First-principles data

raspite (PbWO4) in P21/c
functional: r2SCAN meta-GGA
K_0: 59 GPa
experiment: PbWO4 (scheelite, I41/a): bulk modulus = 64 GPa (298 K, isothermal, K' fixed at 4, high-pressure X-ray diffraction)

CoWZr in Imma, No. 74
functional: r2SCAN meta-GGA
K_0: 181 GPa

MoSiTi₂ in Ama2, No. 40
functional: r2SCAN meta-GGA
K_0: 174 GPa

CdGaSSb in Pmn2₁, No. 31
functional: r²SCAN+rVV10
K_0: 57 GPa

GeNiS in P2₁3, No. 198
functional: r²SCAN+rVV10
K_0: 129 GPa

Ba₄Nb₃O₁₂Sc in Im-3m, No. 229
functional: r2SCAN meta-GGA
K_0: 164 GPa

B₂F₂O₇P₂ in C2, No. 5
functional: r2SCAN meta-GGA
K_0: 30 GPa

CaRhIr in Cmcm
functional: r2SCAN meta-GGA
K_0: 160 GPa

Li₄O₅U in I4/m, No. 87
functional: r2SCAN meta-GGA
K_0: 87 GPa

ZnSc8Hf3Zr4N16 in R-3m
functional: r2SCAN meta-GGA
K_0: 234 GPa

HNi₄Ti in Cmmm, No. 65
functional: r2SCAN meta-GGA
K_0: 212 GPa

In₂O₄Pb in Pnma, No. 62
functional: r²SCAN+rVV10
K_0: 149 GPa